Calculated properties

| formula | symmetry | case | method | result |
|---|---|---|---|---|
| ordered SnTe0.5Se1.5 | Pm | - | r2SCAN+rVV10 | distance to the convex hull 31 meV per atom; cohesive energy Ec 3.27 eV/atom; theoretical density 5.96 g/cm3; energy of formation including the spin-orbit interaction -0.347 eV/atom |
| stannite copper cadmium germanium sulfide(103) surface | - | outermost layer Cu, subsurface S, from the bulk band edges | r²SCAN | valence band maximum below the vacuum level 5.2 eV |